Formula; Case; Theory; Remark; Result
B_Al at the 180° domain wall parallel to (101̄0) in hexagonal wurtzite AlN; the zigzag inversion boundary IDB*, charge 0, one defect per 93 Å² of wall, wall moving held flat; r2SCAN+rVV10; not checked against measurements; "barrier to the wall stepping through the defect in the more favourable direction 2.854 eV; harder-direction activation barrier for a domain-wall step across the defect 2.921 eV; ΔE_barrier for the DW to pass the defect, overall, easier direction 3.267 eV; ΔE_barrier for the DW to pass the defect, overall, harder direction 3.267 eV; ΔE‡ for motion of the undefected domain wall, same area of wall 3.109 eV"
aqueous [Fe(CN)(H2O)5]⁺; "octahedral, quintet, ligand bound by 1 C; ligand, in any protonation state: cyanide"; B3LYP-D4/C-PCM with no outer waters; -; "oxygen–hydrogen bond length for the most positive hydrogen 0.971 Å; zero-point vibrational energy (ZPVE) 335.7 kJ/mol; coordination number of the Fe center 6"